Computed values

Q: What does HISS give for a Ge dangling bond with mixed back-bonding (two Si, one Ge) near SiO<sub>2</sub>-covered relaxed Si<sub>0.5</sub>Ge<sub>0.5</sub>(001) (0.9 Å into the Si0.5Ge0.5 from interface 1, total charge +1, reaction: Ge-H + H on an anion → bare Ge + H2) (remark: one path at one site in one model; the same calculation in HSE06 missed its lab check)?
A: The reverse activation energy is 0.62 eV.

Task: estimate the HISS result for an O vacancy near the interface of amorphous HfO2 on amorphous In3GaZn2O8 (0.0 Å into the amorphous HfO2 from interface 2, total charge 0, reaction: the O vacancy + H2 → 2 H on its cations) (remark: one path at one site in one model; may include a change elsewhere in the stack; not checked against measurements).
Answer: reverse activation energy 1.15 eV

Q: What does RPBE//r2SCAN+rVV10 give for the etch step (*O)3Si(OH) + HCl(g) + H2O(g) → (*O)3SiCl + H2O(g) + H2O(g) (HCl replacing OH, with H2O as the proton's relay) on hydroxylated α-cristobalite SiO<sub>2</sub>(101) with 4.9 single silanols per nm² (1.63 nm² cell) (remark: r2SCAN+rVV10 missed its lab check on barriers; a higher saddle may lie on the way; the saddle covers only a later part of the step; the saddle covers only part of the step)?
A: The barrier for the reverse step, starting from the adsorbed products is 0.59 eV.

Task: estimate the HSE06-D3(BJ)//r2SCAN+rVV10 result for the etch step NF3(g) → F (on 1 Ti) + NF2 (on 1 Ti), where the NF2 is held only through its F, with no bond from its N to the surface (NF3 breaking its N-F bond) on TiO<sub>2</sub> termination of the clean tetragonal SrTiO<sub>3</sub>(001) surface (1.21 nm² cell) (remark: not checked against measurements; a far lower form of the product probably exists; its electronic state is in doubt).
Answer: reverse activation energy 0.80 eV

Task: estimate the r2SCAN+rVV10 result for the etch step Cl(g) → Cl (on its neighbour Si), with none of the surface's bonds parted (the first reaction of Cl• near the Si-Si back bond of (*Si)2SiCl2; once the site has reacted with 1 HCl) on Si(100)(2×1)-H, one H atop each dimer atom (1.18 nm² cell) (remark: this method missed its lab check on barriers; a barrierless path may exist; a structure isn't fully relaxed; another bond may react more easily; its electronic state is in doubt; semilocal DFT tends to lower or remove radicals' barriers; the etchant has already bound at the start; the saddle covers only part of the step; the saddle may be that of another motion).
Answer: reverse activation energy 0.15 eV

Task: estimate the ωB97M-V//r2SCAN+rVV10 with a CCSD(T) cluster correction result for the reaction N-H* + N-Si(SiCl3)Cl2* → (N)2Si(SiCl3)Cl* + HCl (later ligand exchange; following N-H* + Si2Cl6 → N-Si(SiCl3)Cl2* + HCl; the grafted Si is bonded to one NH of the surface; SiCl3 = trichlorosilyl) on β-Si<sub>3</sub>N<sub>4</sub>(0001), surface coverage 6.0 NH<sub>2</sub> nm⁻² and 6.0 NH nm⁻² (1.50 nm² cell) (remark: r2SCAN+rVV10 missed its lab check on barriers; may be largely strain; other bonds change too; the saddle may be that of another motion).
Answer: ΔE‡_rev (adsorbed products) 0.72 eV and maximum uphill energy along the full pathway through desorption, from any state to any later one 1.75 eV

Q: What does r2SCAN+rVV10 give for the reaction PH2C(CH3)3(g) → PHC(CH3)3* + H* (dissociative adsorption) at the two atoms of one dimer (bare As and bare As) on bare GaAs(001)-c(4×4) (β structure) (the dimer is the middle one of its block, 1.28 nm² cell) (remark: this method missed its lab check on barriers; other bonds change too)?
A: The reverse activation energy is 0.52 eV.

Q: What does hybrid DFT (HSE06) give for a Si dangling bond (backed by three Si, a centre of the Pb family) near the interface of Si<sub>4</sub>O<sub>5</sub>N<sub>2</sub>/Si(001) (0.9 Å into the Si from interface 1, total charge +1, reaction: among the atoms of Si-H + H in a bond of the channel, a step that breaks Si-H and Si-H and forms Si-Si and H-H) (remark: one path at one site in one model; a more direct path may be much lower; the H2 is bound to the site; the end differs between HSE06 and r2SCAN; this method missed its lab check)?
A: The reverse activation energy is 0.16 eV.

Q: What does DFT (r2SCAN) give for an O vacancy near the interface of amorphous Al2O3 on β-Ga2O3(-201) (3.3 Å into the β-Ga2O3 from interface 1, total charge +1, reaction: H in the O vacancy → the vacancy + H on a nearby anion) (remark: one path at one site in one model; the products have a lower arrangement; not checked against measurements)?
A: The reverse activation energy is 0.33 eV and the reaction energy is 2.10 eV.

Task: estimate the RPBE//r2SCAN+rVV10 result for the reaction SnH3* + H* → SnH2* + H2(g) (elimination from an adsorbed fragment; the group's H leaves with the other site's H) at the two atoms of one dimer (Ge-SnH3 and Ge-H) on otherwise H-passivated Si(001)-(2 × 1) surface (2.36 nm² cell) (remark: not checked against measurements; the path's product lies well above the lowest).
Answer: ΔE‡_rev (adsorbed products → TS) 0.05 eV and maximum rise in energy from any state to a later one on the full reaction and desorption profile 1.44 eV

Q: What does HISS give for a N3≡Si• dangling bond near the Si<sub>3</sub>N<sub>4</sub>/Al<sub>0.25</sub>Ga<sub>0.75</sub>N polar-face interfaces (1.0 Å into the amorphous Si3N4 from interface 2, the N face, (000-1), of Al0.25Ga0.75N against Si3N4, total charge +1, reaction: Si-H + H on an anion → bare Si + H2) (remark: one path at one site in one model; the bonds that change differ from those named; the end is hardly a minimum; not checked against measurements)?
A: The reverse activation energy is 0.04 eV and the reaction energy is 1.95 eV.

Q: What does HISS give for a Si dangling bond backed by two O and one Si near the SiO<sub>2</sub>/Si(110) interface (1.4 Å into the amorphous SiO2 from interface 1, total charge -1, reaction: Si-H + H in a bond of the channel → bare Si + H2) (remark: one path at one site in one model; the bonds that change differ from those named; the products have a lower arrangement; the same calculation in HSE06 missed its lab check)?
A: The reverse activation energy is 0.69 eV and the reaction energy is 1.29 eV.

Task: estimate the r2SCAN+rVV10 result for the ligand transfer F* + Hacac → acac* + HF, which hands acac to a top Zr atom (originally bonded to 5 F and 3 O) on ZrO<sub>2</sub>(-111) (monoclinic, fluorinated surface, 18.0 F/nm²) (1.33 nm² cell) (remark: this method missed its lab check on barriers; other bonds change too; the barrier may be largely the molecule's release from another site; the starting site has a lower form; the surface is metastable, as it has a lower form).
Answer: barrier for the reverse step, starting from the adsorbed products 0.68 eV and effective activation energy E<sub>a</sub>,eff (largest uphill climb from any state to a later one, desorption included) 1.14 eV

Task: estimate the RPBE//r2SCAN+rVV10 result for the ligand transfer O* + SOCl2 → O-SOCl* + Cl*, which hands Cl to a top Cu atom (originally bonded to 1 O) on bare Cu2O(111) (1.24 nm² cell) (remark: not checked against measurements; a higher saddle may lie on the way; a lower path may exist; the path was followed in a higher electronic state; the saddle covers only a later part of the step; the saddle covers only part of the step; the saddle may be that of another motion).
Answer: reverse activation energy 0.95 eV

Task: estimate the r2SCAN+rVV10 result for the etch step *RhF + *F → RhF2(g) (the Rh is an adatom, and takes F from the terrace) on Rh(111) with 4.0 F per nm² on its terrace (0.99 nm² cell) (remark: not checked against measurements; r2SCAN+rVV10's magnetism here may be an artefact; the saddle may be that of another motion).
Answer: barrier for the reverse step, starting from the adsorbed products 0.71 eV

Task: estimate the DFT (r2SCAN) result for a Si dangling bond (backed by three C) near the interface of nitrided SiO2 on the polar faces of 4H-SiC (0.7 Å into the 4H-SiC from interface 1, the Si face, (0001), of 4H-SiC against nitrided SiO2, total charge +1, reaction: Si-H → bare Si + H in a nearby bond) (remark: one path at one site in one model; the same calculation in HSE06 missed its lab check).
Answer: reverse activation energy 0.11 eV